Computed values

When Mo2ZnO7 (R-3) is calculated with DFT (r2SCAN), the total magnetic moment per atom is 0.00 μ_B/atom.
We ran DFT (r2SCAN) on Be4SiO3N2 (I-4m2) and found that its formation energy per atom is -2.31 eV atom⁻¹.
We ran r2SCAN+rVV10 on Al2Te2S (Cc) and found that its formation energy per atom is -0.72 eV atom⁻¹.
When MnFeCo2 (P4/mmm) is calculated with DFT (r2SCAN), the volume is 11.5 Å3/atom.
When Ti2SiN4 (P2_1/c) is calculated with DFT (r2SCAN), the mass density is 3.77 g/cm^3, the formation energy with respect to competing phases is 67 meV per atom, the atomization energy per atom is 6.24 eV atom⁻¹ and the D(EF) is 0.23 per eV per atom.
When Co2MnB (Immm) is calculated with DFT (r2SCAN) (remark: the magnetic order is undecided), the highest magnetic moment on any atom is 3.10 Bohr magnetons, the net magnetization is 1.63 T and the Fermi-level spin polarization magnitude is 28 %.
We ran r2SCAN+rVV10 on MgAu2S2 (I-42d) and found that its volume is 22.6 Å3/atom.
When ZnMgBaP2 (Pnma) is calculated with DFT (r2SCAN), the formation energy per atom is -0.95 eV atom⁻¹.